Simulation summary

TiOsP [P-62m] was studied in r2SCAN, where its mean Bader charge (Ti) equals 1.50 e, its mean Bader charge (Os) equals -0.60 e and its mean Bader charge (P) equals -0.90 e.
tetragonal IrRh6Fe [P4/mmm] was studied in r2SCAN, where its mean Bader charge (Fe) equals 0.76 e, its mean Bader charge (Rh) equals -0.10 e and its mean Bader charge (Ir) equals -0.14 e.
rhombohedral Al2Ag3F9 [R-3c] was studied in r2SCAN, where its mean Bader charge (Ag) equals 0.84 e, its mean Bader charge (Al) equals 2.63 e and its mean Bader charge (F) equals -0.86 e.
rhombohedral BiBaO3 [R-3] was studied in r2SCAN, where its mean Bader charge (Ba) equals 1.59 e, its mean Bader charge (Bi) equals 2.15 e and its mean Bader charge (O) equals -1.25 e.
monoclinic Sr2TiO9As2 [Cc] was studied in r2SCAN, where its mean Bader charge (Sr) equals 1.70 e, its mean Bader charge (Ti) equals 2.36 e, its mean Bader charge (As) equals 2.82 e and its mean Bader charge (O) equals -1.27 e.
triclinic LiPuO6As [P-1] was studied in r2SCAN, where its mean Bader charge (Li) equals 0.92 e, its mean Bader charge (Pu) equals 2.79 e, its mean Bader charge (As) equals 2.85 e and its mean Bader charge (O) equals -1.09 e.
Within r2SCAN, tetragonal AlAuCu2S4 [I-42m] is found to have a mean Bader charge (Cu) of 0.64 e, a mean Bader charge (Au) of 0.28 e, a mean Bader charge (Al) of 2.32 e and a mean Bader charge (S) of -0.97 e.
Within r2SCAN+rVV10, monoclinic Sn2InBi3Se8 [C2/m] is found to have a mean Bader charge (Bi) of 1.13 e, a mean Bader charge (In) of 1.24 e, a mean Bader charge (Sn) of 0.94 e and a mean Bader charge (Se) of -0.81 e.
hexagonal RhZr3Sc3Te2 [P-62m] was studied in r2SCAN, where its mean Bader charge (Sc) equals 1.36 e, its mean Bader charge (Zr) equals 0.72 e, its mean Bader charge (Rh) equals -2.58 e and its mean Bader charge (Te) equals -1.82 e.
Hf3TaRh2 [P4/mmm] was studied in r2SCAN, where its mean Bader charge (Hf) equals 1.31 e, its mean Bader charge (Ta) equals -0.74 e and its mean Bader charge (Rh) equals -1.59 e.
Within r2SCAN+rVV10, triclinic C24H26N4O6S2 [P-1] is found to have a mean Bader charge (C) of 0.11 e, a mean Bader charge (H) of 0.17 e, a mean Bader charge (O) of -1.41 e, a mean Bader charge (N) of -1.34 e and a mean Bader charge (S) of 3.37 e.
Within r2SCAN, GdCuAs2 [P4/nmm] is found to have a mean Bader charge (Gd) of 1.63 e, a mean Bader charge (Cu) of 0.12 e and a mean Bader charge (As) of -0.87 e.
Within r2SCAN+rVV10, Y6Ge2Te3S [C2/m] is found to have a mean Bader charge (Y) of 1.72 e, a mean Bader charge (Ge) of -2.16 e, a mean Bader charge (Te) of -1.43 e and a mean Bader charge (S) of -1.67 e.
Within r2SCAN, YPt2Al2 [I4/mmm] is found to have a mean Bader charge (Y) of 1.86 e, a mean Bader charge (Pt) of -2.91 e and a mean Bader charge (Al) of 1.98 e.
Within r2SCAN+rVV10, triclinic HfCsPS5 [P-1] is found to have a mean Bader charge (Cs) of 0.83 e, a mean Bader charge (Hf) of 2.22 e, a mean Bader charge (P) of 1.64 e and a mean Bader charge (S) of -0.94 e.
tetragonal AlAu4Ba2Si3 [P-4m2] was studied in r2SCAN, where its mean Bader charge (Ba) equals 1.28 e, its mean Bader charge (Au) equals -1.22 e, its mean Bader charge (Al) equals 1.59 e and its mean Bader charge (Si) equals 0.25 e.
Within r2SCAN, rhombohedral PaSbH2 [R-3m] is found to have a mean Bader charge (Pa) of 1.85 e, a mean Bader charge (Sb) of -0.77 e and a mean Bader charge (H) of -0.54 e.
Within r2SCAN, Mg6Au5In [Immm] is found to have a mean Bader charge (Mg) of 1.61 e, a mean Bader charge (Au) of -1.80 e and a mean Bader charge (In) of -0.65 e.
Within r2SCAN, Cu2FeSnS4 [P-42m] is found to have a mean Bader charge (Cu) of 0.55 e, a mean Bader charge (Fe) of 1.05 e, a mean Bader charge (Sn) of 1.48 e and a mean Bader charge (S) of -0.91 e.
Within r2SCAN, cubic PtYSr2O6 [Fm-3m] is found to have a mean Bader charge (Sr) of 1.65 e, a mean Bader charge (Y) of 2.18 e, a mean Bader charge (Pt) of 1.88 e and a mean Bader charge (O) of -1.23 e.
monoclinic Au5Pd6Cr [P2/m] was studied in r2SCAN, where its mean Bader charge (Cr) equals 1.05 e, its mean Bader charge (Pd) equals -0.04 e and its mean Bader charge (Au) equals -0.16 e.
tetragonal Au4CuMg2 [I4/mmm] was studied in r2SCAN, where its mean Bader charge (Mg) equals 1.62 e, its mean Bader charge (Cu) equals 0.04 e and its mean Bader charge (Au) equals -0.82 e.
hexagonal Al3CoSc3Si2 [P-62m] was studied in r2SCAN, where its mean Bader charge (Sc) equals 1.50 e, its mean Bader charge (Co) equals -3.38 e, its mean Bader charge (Al) equals 1.31 e and its mean Bader charge (Si) equals -2.53 e.
Within r2SCAN, monoclinic AgCa3Ge3 [C2/m] is found to have a mean Bader charge (Ca) of 1.37 e, a mean Bader charge (Ag) of -0.60 e and a mean Bader charge (Ge) of -1.17 e.
Within r2SCAN+rVV10, monoclinic C6H16N6O6 [P2_1/c] is found to have a mean Bader charge (C) of 1.19 e, a mean Bader charge (H) of 0.53 e, a mean Bader charge (O) of -1.27 e and a mean Bader charge (N) of -1.34 e.
Within r2SCAN, La2Au3Zn2 [Cmcm] is found to have a mean Bader charge (La) of 1.60 e, a mean Bader charge (Au) of -1.16 e and a mean Bader charge (Zn) of 0.14 e.
RbLiCl2 [Cmcm] was studied in r2SCAN+rVV10, where its mean Bader charge (Rb) equals 0.86 e, its mean Bader charge (Li) equals 0.90 e and its mean Bader charge (Cl) equals -0.88 e.
Within r2SCAN, orthorhombic Au4Cs5Cl [Immm] is found to have a mean Bader charge (Cs) of 0.80 e, a mean Bader charge (Au) of -0.79 e and a mean Bader charge (Cl) of -0.86 e.
BaCu4As2 [Cmmm] was studied in r2SCAN, where its mean Bader charge (Ba) equals 1.34 e, its mean Bader charge (Cu) equals 0.09 e and its mean Bader charge (As) equals -0.84 e.
Within r2SCAN, tetragonal MnLiKSe2 [I-4m2] is found to have a mean Bader charge (K) of 0.84 e, a mean Bader charge (Li) of 0.87 e, a mean Bader charge (Mn) of 1.01 e and a mean Bader charge (Se) of -1.36 e.
Within r2SCAN+rVV10, monoclinic La2OBr3 [C2/m] is found to have a mean Bader charge (La) of 1.82 e, a mean Bader charge (O) of -1.39 e and a mean Bader charge (Br) of -0.71 e.
Within r2SCAN, cubic Be13Er [Fm-3c] is found to have a mean Bader charge (Er) of 1.53 e and a mean Bader charge (Be) of -0.12 e.